DFT results

Ge1 S4 Sb2, ultrathin sheet by GGA-PBEsol (remark: doubtful) -> ionization potential 5.02 eV
Mo1 S1 Se1, ultrathin sheet by GGA-PBE (remark: doubtful) -> ionization potential 5.27 eV
Mo1 Te4 W1, ultrathin sheet, uniaxially strained by +3% along a shortest lattice vector by GGA-PBE (remark: doubtful: the k-points may have missed a band edge, or a crossing of bands) -> ionization potential 4.84 eV
S1 Se1 Sn1, ultrathin sheet by RPBE -> ionization potential 6.05 eV
tin disulfide (SnS2), ultrathin sheet by HSE -> ionization potential 7.41 eV
BiSbTe3, sheet by GGA-PBE -> ionization potential 5.19 eV
yttrium iodide (YI3), ultrathin sheet, at the lattice parameters of BiI3 by LAK -> ionization potential 6.99 eV
Mo4 S1 Se7, ultrathin sheet, in-plane εxx = εyy = +1% by MS2 (remark: doubtful) -> ionization potential 5.49 eV
In3 S1 Se2, ultrathin sheet, in-plane εxx = εyy = +1% by r²SCAN (remark: doubtful) -> ionization potential 6.32 eV
antimony selenide (Sb2Se3), ultrathin sheet, in-plane εxx = εyy = -2% by GGA-PBE -> ionization potential 5.14 eV
germanium selenide (GeSe), ultrathin sheet, in-plane εxx = εyy = -0.5% by PBE+D3 (remark: doubtful) -> ionization potential 5.31 eV
TiSnS4, sheet, -2.4% biaxial strain in its plane by r²SCAN -> ionization potential 6.50 eV
titanium dioxide (TiO2), ultrathin sheet by HSE -> ionization potential 9.39 eV
indium monoselenide (InSe), ultrathin sheet, in-plane εxx = εyy = +0.75% by LDA -> ionization potential 6.02 eV
SnGeTe2, sheet by LDA -> ionization potential 4.75 eV
Bi2 Ge1 Te4, ultrathin sheet by GGA-PBEsol (remark: doubtful) -> ionization potential 5.21 eV
molybdenum disulfide (MoS2), ultrathin sheet, -1.6% in-plane uniaxial strain perpendicular to the shortest lattice vector by GGA-PBEsol -> ionization potential 5.91 eV
Ga6 S3 Se2 Te1, ultrathin sheet, uniaxially strained by +0.8% along a shortest lattice vector by r²SCAN (remark: doubtful) -> ionization potential 6.24 eV
Sn2Ge2P2IBr, sheet by GGA-PBE (remark: doubtful) -> ionization potential 5.22 eV
WMoSe4, sheet by optB88-vdW -> ionization potential 5.40 eV
GeSSe, sheet by HSE (remark: doubtful: the step to a band edge, which was taken from another method's bands, may not hold here) -> ionization potential 6.22 eV
Ge1 S8 Sn3, ultrathin sheet, +3% uniaxial strain along the shortest lattice vector, other dimensions fixed by r²SCAN -> ionization potential 7.09 eV
Mo1 S4 W1, ultrathin sheet by rSCAN -> ionization potential 6.09 eV
Ge3 O9 Sb2, ultrathin sheet by r²SCAN -> ionization potential 6.68 eV